Calculated properties

According to ωB97M-V/C-PCM//B3LYP-D4, Si-N bond breaking by F⁻(aq) in SiCN modeled as a Si(NH2)3-NHCH3 cluster (3 further explicit waters, etchant at 1 mol/L, associative path) (remark: this method missed its lab check; in ωB97M-V/SMD it lies below a neighboring minimum, so is no barrier from that side) has a G(TS2) − G(separated reactants) for H transfer at 25 °C of 55.9 kJ/mol. According to r²SCAN-D4/SMD//B3LYP-D4, the aqueous cleavage of the Si-N bond of Si(NHSiH3)2(NH2)-NH2 (a cluster model of silicon nitride) by F⁻ (3 further explicit waters, etchant at 1 mol/L, associative path) (remark: this method missed its lab check; in ωB97M-V/SMD it lies below a neighboring minimum, so is no barrier from that side) has a G(TS2) − G(separated reactants) for H transfer at 25 °C of 26.9 kJ/mol. At the LC-ωPBE-D3(BJ)/SMD//B3LYP-D4 level, Si-O hydrolysis in Si(NH2)(OH)2-OSiH3 (SiON cluster model, aqueous, H3PO4-assisted) (3 further explicit waters, etchant at 1 mol/L, associative path) (remark: this method missed its lab check; in ωB97M-V/SMD it lies below a neighboring minimum, so is no barrier from that side) shows a G(TS2) − G(separated reactants) for H transfer at 25 °C of -6.3 kJ/mol and a relative Gibbs energy of the third transition state (hydrogen transfer, 25 °C, separated reactants = 0) of 6.8 kJ/mol. According to LC-ωPBE-D3(BJ)/SMD//B3LYP-D4, the cleavage of the Si-O bond in the hydrogen silsesquioxane model cluster SiH2(OH)-OSiH3 by aqueous HF2⁻ (3 further explicit waters, etchant at 1 mol/L, associative path) (remark: this method missed its lab check; no saddle was found, so a constrained structure stands in for it) has a ΔG(separated reactants → TS2) for Si–O bond cleavage with transfer of hydrogen at 25 °C of 45.7 kJ/mol. At the LC-ωPBE-D3(BJ)/SMD//B3LYP-D4 level, the aqueous cleavage of the Si-Sb bond of SiH2(OH)-SbH2 (a cluster model of antimony-doped silicon) by OH⁻ (3 further explicit waters, etchant at 1 mol/L, associative path) (remark: this method missed its lab check; in ωB97M-V/SMD it lies below a neighboring minimum, so is no barrier from that side) shows a Gibbs energy of the Si–Sb cleavage transition state (TS2) at 25 °C measured from the reactants at infinite separation of 6.8 kJ/mol. According to ωB97M-V/C-PCM//B3LYP-D4, the Si–Si bond-breaking reaction between OH⁻ and SiH2(OH)-Si(GeH3)3, a cluster model for SiGe, in water (3 further explicit waters, etchant at 1 mol/L, associative path) (remark: this method missed its lab check; in ωB97M-V/SMD it lies below a neighboring minimum, so is no barrier from that side) has a Gibbs free energy of TS2 (Si–Si bond cleavage) relative to the separated reactants at 25 °C of -5.5 kJ/mol. At the ωB97M-V/C-PCM//B3LYP-D4 level, the aqueous cleavage of the Ge-Si bond of GeH-Si at a corner of a ten-atom cage cut from silicon and capped with H, as on a (111) face, with Si elsewhere (a cluster model of SiGe) by water (3 further explicit waters, in pure water, direct path with no adduct) (remark: this method missed its lab check; in ωB97M-V/SMD it lies below a neighboring minimum, so is no barrier from that side) shows a G(TS2) − G(separated reactants) for H transfer at 25 °C of 179.6 kJ/mol. At the ωB97M-V/C-PCM//B3LYP-D4 level, the reaction of the HF2⁻ anion with Si(NH2)3–NHSi(CH3)3 (model compound for SiCN) that cleaves the Si–N linkage in water (3 further explicit waters, etchant at 1 mol/L, associative path) (remark: this method missed its lab check; in ωB97M-V/SMD it lies below a neighboring minimum, so is no barrier from that side) shows a G(TS2) − G(separated reactants) for H transfer at 25 °C of 35.1 kJ/mol.